## BiSbSeTe2 (R3m)
PBE+D3 results
E_form: -0.2 eV per atom

## γ-Y2Si2O7 (P2_1/c)
r²SCAN results
E_form: -3.6 eV per atom

## Fe3Pt6Ni2Ag (C2/m)
WC results
remark: doubtful: it includes the strain energy of another functional's geometry
E_form: -0.1 eV per atom

## TiSnS3Se (Pm), sheet, 1 layer
PBE+D3(BJ) results
E_form: -0.7 eV per atom

## Ga4AlP5 (Imm2)
PBE+D4 results
remark: doubtful: it includes the strain energy of another functional's geometry
E_form: -0.5 eV per atom

## Pd2Pt2Br7Cl, sheet
r2SCAN+D3(BJ)-ATM+SOC results
remark: doubtful: it includes the strain energy of another functional's geometry
E_form: -0.4 eV per atom

## HfRe2S3Se3, two-dimensional structure
SCAN results
remark: doubtful: it includes the strain energy of another functional's geometry
E_form: -0.8 eV per atom

## Cd2AsI (R3m)
GGA-PBE results
remark: doubtful: it includes the strain energy of another functional's geometry
E_form: -0.3 eV per atom